{"compound": "Pt-Ni-Cu-Ru compound Pt2Ni2CuRu3", "space_group": "I4mm", "method": "MS0", "N(E) within ~0.2 eV of EF [states/eV per atom]": 1.353}
{"compound": "Pt-In compound Pt3In", "space_group": "I4/mmm", "system": "+1.6% uniaxial strain along [110]", "method": "r2SCAN+D3(BJ)-ATM+SOC", "N(E) within ~0.2 eV of EF [states/eV per atom]": 0.770, "average band velocity magnitude at EF [10⁵ m/s]": 3.200}
{"compound": "Ni-Ta-Nb-W compound NiTaNb2W4", "space_group": "C2/m", "system": "-3% biaxial strain in the (001) plane, other dimensions held", "method": "vdW-DF3-opt2", "N(E) within ~0.2 eV of EF [states/eV per atom]": 0.751}
{"compound": "La-Ag-Au-Ga compound LaAgAuGa2", "space_group": "P4/nmm", "method": "PBEsol+SOC", "N(E) within ~0.2 eV of EF [states/eV per atom]": 0.578}
{"compound": "niobium tungsten silicide (Nb6WSi)", "space_group": "Pm-3", "method": "DFT-HSE06", "N(E) within ~0.2 eV of EF [states/eV per atom]": 0.472, "G_VRH [GPa]": 83.65, "Young's modulus (Voigt–Reuss–Hill average) [GPa]": 220.4, "elastic constant C11 [GPa]": 340.8, "elastic constant C12 [GPa]": 131.6, "elastic constant C44 [GPa]": 72.00}
{"compound": "titanium ruthenium nickel silicide (TiRuNiSi3)", "space_group": "R3m", "system": "on the lattice of WRuNiSi3", "method": "DFT-PBEsol", "N(E) within ~0.2 eV of EF [states/eV per atom]": 0.490}
{"compound": "potassium iron oxide (KFeO3)", "space_group": "Pm-3m", "method": "LDA (VWN)", "N(E) within ~0.2 eV of EF [states/eV per atom]": 0.385, "spin polarization P close to the Fermi level [%]": -42.48, "max. atomic spin moment ms [μ_B]": 2.480}
{"compound": "Sc-Ir-Al compound ScIr2Al", "space_group": "Fm-3m", "system": "on the lattice of ScIr2Cd", "method": "DFT-HSE06", "N(E) within ~0.2 eV of EF [states/eV per atom]": 0.057}